First-principles data

V₇Ru in Im-3m; HSE06 (remark: doubtful: it includes the strain energy of another functional's geometry); ΔE_f: -0.2 eV atom⁻¹
V₃Ta₂NbC₆ in P4mm; r2SCAN; ΔE_f: -0.6 eV atom⁻¹
W₃Ta in Ama2; TPSS (remark: doubtful: it includes the strain energy of another functional's geometry); ΔE_f: 0.1 eV atom⁻¹
CuPd2In3 in P4/mmm; r2SCAN; ΔE_f: -0.4 eV atom⁻¹
Ca2Au2AsP in P3m1; HSE06 (remark: doubtful); ΔE_f: -0.9 eV atom⁻¹
MgSnNi₂ in Fm-3m; PET-OMat-S (machine-learned potential); ΔE_f: -0.3 eV atom⁻¹
YWN3 in Pmc21; PBEsol; ΔE_f: -1.1 eV atom⁻¹
Sc₂Pt₄Cu₂B in I4/mmm; r2SCAN; ΔE_f: -0.8 eV atom⁻¹
LaAgOSe in P4/nmm; HSE06; ΔE_f: -2.2 eV atom⁻¹
Pt₂ZnAl in P4/mmm; r2SCAN+SOC; ΔE_f: -0.8 eV atom⁻¹
Ba₂InGa₃ in Cm; PBEsol; ΔE_f: -0.5 eV atom⁻¹
Ca5As5P3 in Cm; PBEsol; ΔE_f: -0.9 eV atom⁻¹